Calculated properties

Q: What does LAK + Boltzmann transport with a constant mean free path give for CaNi2Zn3 (space group P6/mmm, #191) (r2SCAN-relaxed structure) (remark: the same calculation in r2SCAN missed its lab check; may not be converged; so anisotropic that a polycrystal's value can lie far from the mean)?
A: The initial slope dρ_H/dB of the ordinary Hall resistivity for B ∥ a at 295 K (negative if electron-like) is 2.02 ×10⁻¹⁰ m³/C, the normal Hall coefficient at 295 K in a weak magnetic field parallel to c (negative for n-type conduction) is 1.81 ×10⁻¹⁰ m³/C and the ordinary ⟨RH⟩ (295 K, B → 0, orientation average) is 1.95 ×10⁻¹⁰ m³/C.

Q: What does HSE06 + Boltzmann transport with a constant mean free path give for B2 TiRh (space group Pm-3m) (r2SCAN structure) (remark: the same calculation in r2SCAN missed its lab check; the lattice has imaginary phonons at 295 K in one or more functionals)?
A: The initial slope dρ_H/dB of the ordinary Hall resistivity at 295 K (negative if electron-like) is -0.884 ×10⁻¹⁰ m³/C.